Calculated properties

Within DD-r2SCAN, a magnesium substitutional on titanium (MgTi) in rutile titania (net spin 1 μB at charge -1 and 0 μB at charge -2) (remark: one charge is never the lowest (negative U); depends on the cell's size; such barriers missed their lab check, and real ones can be far lower) is found to have an electron capture barrier E_b (classical, CCD, initial charge state q = -1) of 0.58 eV.
Cd on Zr's site in monoclinic ZrO2 (P21/c) (net spin 2 μB at charge +2 and 1 μB at charge +1) was studied in HISS (remark: the same atoms are lower as another defect; the carrier changes its orbital on the way; the host also self-traps holes; from an extrapolated curve; such barriers missed their lab check, and real ones can be far lower), where its classical hole trapping barrier from configuration-coordinate potential energy curves, defect charge +1 before capture equals 0.04 eV.
The phosphorus-vacancy pair (PSi–VSi) in quartz (silicon dioxide) (P3_221) (net spin 1 μB at charge -2 and 0 μB at charge -3, in a metastable form at charge -2) was studied in HSE06 (remark: one charge is never the lowest (negative U); an unsure charge correction; such barriers missed their lab check, and real ones can be far lower), where its electron capture barrier E_b (classical, CCD, initial charge state q = -2) equals 0.58 eV, its Marcus electron-capture barrier, q = -2 equals 0.68 eV and its E_b (Marcus), hole capture, q = -3 equals 2.23 eV.
Within DD-r2SCAN, the tin-nitrogen pair (Sn(Si)–N(i)) in elemental silicon-I (net spin 1 μB at charge 0 and 0 μB at charge -1, in a metastable form at charge 0) (remark: such barriers missed their lab check, and real ones can be far lower) is found to have an electron capture barrier E_b (classical, CCD, initial charge state q = 0) of 0.01 eV, a Marcus electron-capture barrier, q = 0 of 0.01 eV and an E_b (Marcus), hole capture, q = -1 of 0.86 eV.
The nitrogen-vacancy pair (NO–VGa) in beta-gallia (on the Ga site with 4 O neighbours at a mean 1.84 Å and the O site with 3 Ga neighbours at a mean 1.87 Å, net spin 1 μB at charge -1 and 0 μB at charge -2, in a metastable form at charge -2) was studied in HSE06 (remark: one charge is never the lowest (negative U); such barriers missed their lab check, and real ones can be far lower), where its electron capture barrier E_b (classical, CCD, initial charge state q = -1) equals 0.31 eV and its Marcus electron-capture barrier, q = -1 equals 0.27 eV.
A carbon substitutional on oxygen (CO) in hexagonal lanthanum(III) oxide (net spin 2 μB at charge +2 and 1 μB at charge +1) was studied in HSE06 (remark: one charge is never the lowest (negative U); the host also self-traps holes; such barriers missed their lab check, and real ones can be far lower), where its classical hole trapping barrier from configuration-coordinate potential energy curves, defect charge +1 before capture equals 1.15 eV and its E_b (Marcus), hole capture, q = +1 equals 0.93 eV.
A nitrogen substitutional on oxygen (NO) in zircon (ZrSiO4) (net spin 1 μB at charge 0 and 0 μB at charge -1) was studied in r2SCAN (remark: from an extrapolated curve; such barriers missed their lab check, and real ones can be far lower), where its classical hole trapping barrier from configuration-coordinate potential energy curves, defect charge -1 before capture equals 0.09 eV.
A mercury substitutional on germanium (HgGe) in rutile germanium oxide (net spin 1 μB at charge -1 and 0 μB at charge -2) was studied in DD-r2SCAN (remark: from an extrapolated curve; such barriers missed their lab check, and real ones can be far lower), where its classical hole trapping barrier from configuration-coordinate potential energy curves, defect charge -2 before capture equals 1.10 eV.
The magnesium-vacancy pair (MgHf–VO) in monoclinic hafnium dioxide (P2_1/c) (on the O site with 3 Hf neighbours at a mean 2.08 Å, net spin 0 μB at charge 0 and 1 μB at charge -1, in a metastable form at charge 0) was studied in HISS (remark: such barriers missed their lab check, and real ones can be far lower), where its electron capture barrier E_b (classical, CCD, initial charge state q = 0) equals 0.02 eV and its Marcus electron-capture barrier, q = 0 equals 0.01 eV.
Within HISS, a zinc substitutional on tin (ZnSn) in rutile stannic oxide (net spin 1 μB at charge -1 and 0 μB at charge -2) (remark: such barriers missed their lab check, and real ones can be far lower) is found to have an electron capture barrier E_b (classical, CCD, initial charge state q = -1) of 0.08 eV, a Marcus electron-capture barrier, q = -1 of 0.09 eV and an E_b (Marcus), hole capture, q = -2 of 0.05 eV.
S on O's site in wurtzite ZnO (P63mc) (net spin 0 μB at charge +2 and 1 μB at charge +1) was studied in HSE06 (remark: one charge is never the lowest (negative U); one vibration describes it poorly; from an extrapolated curve; such barriers missed their lab check, and real ones can be far lower), where its electron capture barrier E_b (classical, CCD, initial charge state q = +2) equals 0.07 eV, its Marcus electron-capture barrier, q = +2 equals 0.01 eV and its E_b (Marcus), hole capture, q = +1 equals 0.56 eV.
Within DD-r2SCAN, the tungsten-hydrogen pair (W(Hf)–H(i)) in ordered Hf0.5Zr0.5O2 (Pc) (net spin 1 μB at charge -2 and 0 μB at charge -3, in a metastable form at charge -3) (remark: such barriers missed their lab check, and real ones can be far lower) is found to have an electron capture barrier E_b (classical, CCD, initial charge state q = -2) of 0.01 eV and a Marcus electron-capture barrier, q = -2 of 0.01 eV.
A vanadium substitutional on boron in boron nitride (F-43m) (net spin 2 μB at charge 0 and 3 μB at charge -1) was studied in DD-r2SCAN (remark: from an extrapolated curve; such barriers missed their lab check, and real ones can be far lower), where its electron capture barrier E_b (classical, CCD, initial charge state q = 0) equals 0.04 eV.
The boron-vacancy pair (BGa–VGa) in α-gallium(III) nitride (net spin 2 μB at charge +1 and 3 μB at charge 0) was studied in HISS (remark: the same atoms are lower as another defect; may be a broken-symmetry spin state; the spin is unsure; the carrier's state changes on the way, so the curve is extrapolated; the carrier changes its orbital on the way; from an extrapolated curve; such barriers missed their lab check, and real ones can be far lower), where its electron capture barrier E_b (classical, CCD, initial charge state q = +1) equals 1.73 eV.
Within DD-r2SCAN, the arsenic-carbon pair (AsGe–CGe) in diamond-cubic germanium (net spin 0 μB at charge +1 and 1 μB at charge 0) (remark: a lower electronic state was found; the pair isn't bound at some charges; one vibration describes it poorly; from an extrapolated curve; such barriers missed their lab check, and real ones can be far lower) is found to have an electron capture barrier E_b (classical, CCD, initial charge state q = +1) of 0.00 eV, a Marcus electron-capture barrier, q = +1 of 0.00 eV and an E_b (Marcus), hole capture, q = 0 of 0.03 eV.
A gallium substitutional on magnesium (GaMg) in rocksalt magnesia (net spin 1 μB at charge 0 and 0 μB at charge -1) was studied in HISS (remark: one charge is never the lowest (negative U); such barriers missed their lab check, and real ones can be far lower), where its electron capture barrier E_b (classical, CCD, initial charge state q = 0) equals 0.00 eV and its Marcus electron-capture barrier, q = 0 equals 0.00 eV.
The silicon-hydrogen pair (Si(C)–H(i)) in 4H-carborundum (on the hexagonal site of C, net spin 0 μB at charge +1 and 1 μB at charge 0, in a metastable form at charge +1) was studied in DD-r2SCAN (remark: one charge is never the lowest (negative U); one vibration describes it poorly; such barriers missed their lab check, and real ones can be far lower), where its classical hole trapping barrier from configuration-coordinate potential energy curves, defect charge 0 before capture equals 1.50 eV.
Within DD-r2SCAN, the boron-vacancy pair (BGa–VAs) in cubic gallium(III) arsenide (net spin 1 μB at charge 0 and 0 μB at charge -1, in a metastable form at charge 0) (remark: the same atoms are lower as another defect; a lower electronic state was found; the pair isn't bound at some charges; one vibration describes it poorly; such barriers missed their lab check, and real ones can be far lower) is found to have an electron capture barrier E_b (classical, CCD, initial charge state q = 0) of 0.01 eV and a Marcus electron-capture barrier, q = 0 of 0.00 eV.
Within DD-r2SCAN, a tellurium substitutional on oxygen (TeO) in c-indium sesquioxide (net spin 1 μB at charge +3 and 0 μB at charge +2, in a metastable form at charge +3) (remark: it has rearranged away from the named sites; one charge is never the lowest (negative U); one vibration describes it poorly; the host also self-traps holes; from an extrapolated curve; such barriers missed their lab check, and real ones can be far lower) is found to have a classical hole trapping barrier from configuration-coordinate potential energy curves, defect charge +2 before capture of 0.02 eV.
The aluminum-hydrogen pair (Al(Si)–H(i)) in beta-trisilicon tetranitride (net spin 0 μB at charge 0 and 1 μB at charge -1, in a metastable form at charge -1) was studied in DD-r2SCAN (remark: one charge is never the lowest (negative U); from an extrapolated curve; such barriers missed their lab check, and real ones can be far lower), where its electron capture barrier E_b (classical, CCD, initial charge state q = 0) equals 0.09 eV and its Marcus electron-capture barrier, q = 0 equals 0.14 eV.
Within HISS, Tc on Ti's site in tetragonal SrTiO3 (I4/mcm) (net spin 2 μB at charge +1 and 3 μB at charge 0) (remark: depends on the cell's size; may include a distortion of the host itself; from an extrapolated curve; such barriers missed their lab check, and real ones can be far lower) is found to have a classical hole trapping barrier from configuration-coordinate potential energy curves, defect charge 0 before capture of 0.15 eV.
Within HSE06, vanadium (V, which isn't a vacancy) on Al's site in alpha-Al2O3 (R-3c) (net spin 1 μB at charge +1 and 2 μB at charge 0) (remark: from an extrapolated curve; such barriers missed their lab check, and real ones can be far lower) is found to have a classical hole trapping barrier from configuration-coordinate potential energy curves, defect charge 0 before capture of 0.52 eV.
Within r2SCAN, the carbon-vacancy pair (CN–VAl) in wurtzite aluminium nitride (net spin 0 μB at charge 0 and 1 μB at charge -1, in a metastable form at charge 0) (remark: one charge is never the lowest (negative U); the same atoms are lower as another defect; a lower electronic state was found; such barriers missed their lab check, and real ones can be far lower) is found to have a classical hole trapping barrier from configuration-coordinate potential energy curves, defect charge -1 before capture of 0.02 eV and an E_b (Marcus), hole capture, q = -1 of 0.02 eV.